compound & symmetry & method & result \\
\hline
La$_2$B$_8$O$_{15}$ & P2/c & r2SCAN & electrons per atom (filled shells, La 5d) 1.0; band centre from the valence band top (filled shells, La 5d) -2.82 eV; electrons per atom (filled shells, La 4f) 0.2; band centre from the valence band top (filled shells, La 4f) -1.79 eV; electrons per atom (filled shells, B 2p) 1.1; band centre from the valence band top (filled shells, B 2p) -6.06 eV \\
Ga$_{10}$CuLa$_3$ & Pmmm & r2SCAN & states at the Fermi level per eV per atom of its element (La 5d) 0.64; states at the Fermi level per eV per atom of its element (La 4f) 0.078; states at the Fermi level per eV per atom of its element (Cu 3d) 0.059; states at the Fermi level per eV per atom of its element (Ga 4s) 0.025; states at the Fermi level per eV per atom of its element (Ga 4p) 0.17 \\
Ag2TcBr4F2 & P-1 & r2SCAN+rVV10 & nearest neighbours (Tc–F) 1.91 Å; nearest neighbours (Tc–Br) 2.53 Å; nearest neighbours (Ag–Br) 2.70 Å \\
Ca$_3$SiO$_4$Br$_2$ & P$\bar{1}$ & r2SCAN shifted to the HSE06 gap & onset of direct absorption at 1 per μm 6.00 eV; theoretical onset above band gap 0.24 eV; onset of direct absorption at 10 per μm 6.68 eV; direct absorption at 589 nm 0.00 per μm; efficiency of an ideal solar cell 0.5 μm thick by direct absorption 0.0 % \\
Ni$_3$MgCa$_4$Si$_8$O$_{24}$ & C2 & r2SCAN+U & net moment 0.00 μB per atom \\
PuCa$_2$O$_4$ & Pbam & r2SCAN & electron density of states mass 20 m_e; effective density of conduction states at 300 K 2.2e+21 per cm³; distance to the next conduction band of its spin 0.00 eV; hole mass 16 m_e; hole density of states mass 14 m_e; effective density of valence states at 300 K 1.4e+21 per cm³ \\
Fe$_5$Y$_2$C$_4$ & Fmmm & r2SCAN & states at the Fermi level per eV per atom of its element (Y 4d) 0.50; states at the Fermi level per eV per atom of its element (Fe 3d) 0.71; states at the Fermi level per eV per atom of its element (C 2p) 0.12 \\
L12 AgPt$_3$ & Pm$\bar{3}$m & r2SCAN & elastic constant (C11) 278 GPa; elastic constant (C12) 195 GPa; elastic constant (C44) 85.8 GPa \\